Calculations on magnesium at the aluminum position in θ-Al2O3 [C2/m, monoclinic] (charge 0, spin 1/2, on the Al site with 6 O at a mean 1.93 Å, about C1 symmetry, nucleus: Al with 4 O at 1.73 to 1.83 Å, 1.83 Å from the atom with the most spin) with DFT-HSE06 (remark: HSE06, which gave the structure, may spread the hole too far; the isotropic part lacks core polarization) yield a smallest-magnitude principal value of the ²⁷Al hyperfine tensor of -19.7 MHz, an intermediate-magnitude principal value of the ²⁷Al hyperfine tensor of -23.4 MHz and a largest-magnitude principal component of A(²⁷Al) of -23.6 MHz.